DFT results

Q: What does DFT-r2SCAN give for neutral interstitial Hf in BaHf4S8 (R-3m, No. 166) (26-atom host supercell)?
A: The max. displacement of host atoms is 0.255 Å.

Task: estimate the DFT-r2SCAN result for neutral interstitial F in Ba2F2BrI (P4mm, No. 99) (24-atom host supercell).
Answer: max. displacement of host atoms 0.491 Å

Q: What does DFT-r2SCAN give for neutral Xe in an interstitial position in YPd6Sb4 (P-6m2, No. 187) (33-atom host supercell)?
A: The max. displacement of host atoms is 1.524 Å.

Task: estimate the r²SCAN+D3(BJ) result for neutral O in an interstitial position in InGaSeTe (P3m1, No. 156) (36-atom host supercell).
Answer: max. displacement of host atoms 0.638 Å

Q: What does DFT-r2SCAN give for a neutral La-on-Cu antisite in La5PdCu2 (Fmmm, No. 69) (32-atom host supercell)?
A: The max. displacement of host atoms is 0.357 Å.

Q: What does DFT-r2SCAN give for neutral O in an interstitial position in TiIrP (Pnma, No. 62) (24-atom host supercell)?
A: The max. displacement of host atoms is 0.276 Å.

Q: What does DFT-r2SCAN give for neutral O in an interstitial position in Cr2Ti3NbN6 (P3m1, No. 156) (48-atom host supercell)?
A: The max. displacement of host atoms is 0.281 Å.

Task: estimate the DFT-r2SCAN result for a neutral Ti vacancy defect (site 2 of 2) in Ti3ZnO (Cmcm, No. 63) (30-atom host supercell).
Answer: max. displacement of host atoms 0.147 Å

Q: What does DFT-r2SCAN give for a neutral O vacancy defect in CaRu2O6 (P-31m, No. 162) (27-atom host supercell)?
A: The max. displacement of host atoms is 0.165 Å.

Q: What does DFT-PBEsol give for a neutral Ga interstitial in SrRh4Ga6 (P-6m2) (33-atom cell)?
A: The max. displacement of host atoms is 1.825 Å.

Task: estimate the DFT-r2SCAN result for neutral H in an interstitial position in CdHg5Te6 (P1, No. 1) (24-atom host supercell).
Answer: max. displacement of host atoms 0.684 Å

Q: What does DFT-r2SCAN give for neutral interstitial Sb in LiCaSb (Pnma, No. 62) (24-atom host supercell)?
A: The max. displacement of host atoms is 1.692 Å.